Formula  Symmetry  System  Functional  Remark  Surface energy σ [J m⁻²]
Li2RaSiS4(100) surface  I-42m  6.6 Å film  DFT (r2SCAN)  -  0.5
CaAu2AgZn2(10-10) surface  P-3m1  7.7 Å film  DFT (PBEsol)  -  1.2
Fr2ThI6(0001) surface  P-3m1  13.7 Å film  DFT (r2SCAN)  -  0.0
BaPtNiAl5(100) surface  Imm2  6.2 Å film  mBEEF  doubtful: it includes the strain energy of another functional's geometry  1.2
Zr2Al3(100) surface  Fdd2  4.8 Å film  N12  doubtful: it includes the strain energy of another functional's geometry  2.0
Cs2TeCl4Br2(100) surface  I4/mmm  7.5 Å film  r2SCAN+SOC  doubtful: it includes the strain energy of another functional's geometry  0.1
Ba2PtAs2(010) surface  C2/m  6.4 Å film  WC  doubtful: it includes the strain energy of another functional's geometry  0.9
Zr4Mn  I4/m  (100) surface, 11.7 Å film  DFT (r2SCAN)  -  2.0
YCoSi  P4/nmm  (100) surface, 5.9 Å film  hybrid DFT (HSE06)  doubtful: it includes the strain energy of another functional's geometry  1.9
SrNi3Ge2(10-10) surface  P63/mmc  10.4 Å film  SevenNet-0 (machine-learned potential)  -  1.3
MgZn2Se3(100) surface  I-4m2  10.1 Å film  DFT (LDA)  doubtful: it includes the strain energy of another functional's geometry  0.5
V3Ru5  Pbam  (100) surface, 13.0 Å film  DFT (PBEsol)  -  3.3
CsInBr3  Fm-3m  (110) surface, 16.1 Å film  HISS  doubtful: it includes the strain energy of another functional's geometry  0.1
CoPd4Al5  P4/mmm  (101) surface, 5.8 Å film  SevenNet-0 (machine-learned potential)  -  1.7
Ti3Nb2Ru5(101) surface  P4/mmm  6.0 Å film  r2SCAN+SOC  doubtful: it includes the strain energy of another functional's geometry  2.9
BaCuAs(100) surface  I41md  6.6 Å film  rev-vdW-DF2  doubtful: it includes the strain energy of another functional's geometry  1.0